{"compound": "Sr-substituted polar orthorhombic Hf0.5Zr0.5O2 with Sr on 3.12% of cation sites and 1.56% of the O sites vacant to compensate it", "system": "0% biaxially strained (001) film, disorder represented by a single Zr16Hf15SrO63 SQS, concerted polarization flip via Pbcm as the oxygens pass between cations from one side of their plane to the other", "method": "HSE06 on r2SCAN+rVV10 geometries", "remark": "not checked against measurements", "switching barrier [meV per formula unit]": 176.4}
{"compound": "the gas-phase ligand exchange GaF3 + GeH4 → GaHF2 + GeH3F", "method": "ωB97X-D3(BJ)", "activation entropy at 298 K and 1 bar (from separated reactants, singlet path) [J/(mol K)]": -130.4, "zero-point contribution to the activation enthalpy (from separated reactants, singlet path) [kJ/mol]": 5.6}
{"compound": "tetragonal HfSiO4", "space_group": "I41/amd", "system": "Ge_Hf, charge +1, spin 1/2, about C1 symmetry, nucleus: O with 1 Si at 1.68 Å, 1 Ge at 1.93 Å and 1 Hf at 2.37 Å, 2.62 Å from the atom with the most spin", "method": "PBEsol on HSE06 geometries", "remark": "the sign means little, as η is near 1", "quadrupole coupling eQVzz/h of ¹⁷O [MHz]": -5.94}
{"compound": "substrate-free ultrathin HfO2 film (polar orthorhombic Pmn21 parent phase, (100) orientation, 8 cation layers)", "system": "hkl in the 3.4 × 5.1 × 3.8 Å cell setting, 2 H2O/39 Å² adsorbed on each face", "method": "r2SCAN+rVV10", "remark": "not checked against measurements", "energy relative to the bulk monoclinic (P21/c) phase and free H2O at 0 K [meV per cation]": 240.4, "energy of the crystal that it was cut from relative to the bulk monoclinic (P21/c) phase [meV per cation]": 109.9}
{"compound": "the reaction SiH4* → SiH3* + H* on Si-terminated CoSi2(111) precovered with 1.8 PF3 per nm²", "system": "1.12 nm² cell", "method": "rev-vdW-DF2", "remark": "not checked against measurements", "reaction energy (each species adsorbed separately) [eV]": -0.85}
{"compound": "amorphous In-Ga-Zn oxide (In:Ga:Zn = 2:1:3)", "system": "O atom (bonded to 2 In and 2 Zn; to 2 In and 1 Zn without the defect; 3.34 Å from the defect) at an O vacancy holding two H (charge +2; as one H on metal and a hydroxyl; the missing O was bonded to 4 In; nearest metals In at 2.2 Å, In at 2.2 Å, In at 2.5 Å, Zn at 3.0 Å and In at 3.1 Å)", "method": "LAK on r2SCAN geometries", "remark": "such values missed their lab check; a learned potential made the glass; includes a lasting rearrangement of the glass", "quadrupole coupling C_Q of ¹⁷O [MHz]": -3.22}
{"compound": "1T-HfS2", "space_group": "P-3m1", "system": "B on S's site, with the pure elements as reservoirs", "method": "HSE06", "remark": "not checked against measurements", "formation energy with Fermi level in mid gap [eV]": 4.71, "most stable charge with Fermi level in mid gap [e]": 3, "formation energy with Fermi level at valence band top (charge +3) [eV]": 1.91, "formation energy with Fermi level at valence band top (charge +1) [eV]": 4.14, "formation energy with Fermi level at valence band top (charge -2) [eV]": 9.26}
{"compound": "clean NiAl(110) surface", "system": "ordered monolayer of the phosphonic acid C6H2F5O3P (R-PO(OH)2 → RPO3H* + ½ H2, R = pentafluorophenyl), molecules packed at 3.46 per nm², 2 to a cell", "method": "optB88-vdW on rev-vdW-DF2 geometries", "remark": "this kind of calculation missed its lab check; such changes were mostly too negative; noisy by about 0.05 eV", "change in work function on coating [eV]": -0.35}
{"compound": "2H-WSe2", "space_group": "P63/mmc", "system": "O_Se–H_i complex, 2H stacking, experimental cell dimensions, defect charge +1, trigonal C3v configuration", "method": "PBEsol", "bond length O-H (at the defect) [Å]": 0.985}
{"compound": "gas-phase dissociative electron attachment e⁻ + ZnEt(iPr) → Zn(iPr)⁻ + C2H5", "method": "CCSD(T)//ωB97X-D3(BJ)", "remark": "not checked against measurements", "thermochemical threshold energy at 0 K [eV]": 2.01}
{"compound": "bare Pt(111)", "system": "ordered monolayer of the carboxylic acid C8H8O2 (R-COOH → RCOO* + ½ H2, R = benzyl), 4.28 molecules per nm², 2 per cell", "method": "BEEF-vdW on rev-vdW-DF2 geometries", "remark": "this kind of calculation missed its lab check; such changes were mostly too negative", "change in work function on coating [eV]": -1.58}
{"compound": "first transition state in the aqueous cleavage of the Sn-O bond of Sn(CH3)2(OH)-OSn(OH)2CH3 (a cluster model of a tin-oxo resist) by HF with H3O⁺", "system": "3 further explicit waters, etchant at 1 mol/L, its parts already together, a path on which the metal first binds the new group; at this point: Sn-F forms and H transfer", "method": "B3LYP-D4/C-PCM", "Sn-O distance (bond to the leaving group) [Å]": 2.177, "magnitude of the imaginary frequency [cm-1]": 42, "Sn-F distance (forming bond) [Å]": 2.909, "angle between the forming bond and the bond to the leaving group [degrees]": 68}
{"compound": "one S atom on free-standing monolayer h-BN with a four-atom hole (one N and its three neighbours) whose 6 rim atoms each carry one H", "system": "in its deepest potential well", "method": "HSE06-D3(BJ) on r2SCAN+rVV10 geometries", "theoretical gap between the filled and empty levels at Γ (in a periodic sheet of 74 atoms) [eV]": 4.55}
{"compound": "RuO4 adsorbed on fluorinated rutile SnO2(110), with 4.7 terminal F and 4.7 bridging F per nm²", "system": "coverage 0.78 per nm², intact", "method": "r2SCAN+rVV10", "net Bader charge on the adsorbate [e]": 0.01, "vacuum level shift on adsorption [eV]": -0.08}
{"compound": "amorphous In-Ga-Zn-O (In:Ga:Zn = 1:2:1)", "system": "O atom (bonded to 3 Ga and 1 Zn at 1.88 to 2.29 Å), defect-free quenched configuration #8", "method": "r²SCAN", "remark": "such values missed their lab check; a learned potential made the glass", "quadrupole coupling C_Q of ¹⁷O [MHz]": 3.34, "field-gradient asymmetry η": 0.74}
{"compound": "reaction between Si(CH3)2(CH2Cl)(OSiH3) and H3PO4 in aqueous solution giving Si(CH3)2(CH2Cl)(OP(O)(OH)2) and SiH3(OH)", "system": "undissociated solutes at 1 mol L⁻¹ in pure water, no explicit solvent molecules", "method": "DLPNO-CCSD(T)/CBS//B3LYP-D4 plus ωB97M-V/SMD solvation", "remark": "checked against only a few measurements", "Gibbs energy of reaction at 25 °C [kJ/mol]": 4.8}